Simulation summary

Sb solute at the Σ11 (332)/[1-10] symmetrical tilt grain boundary of bcc Mo, Mo substitutional site, 0.7 Å off the boundary plane, 1 solute/0.93 nm² by r2SCAN meta-GGA (remark: this method missed its lab check) -> segregation energy relative to a substitutional site in bulk Mo (negative = favorable segregation) -0.54 eV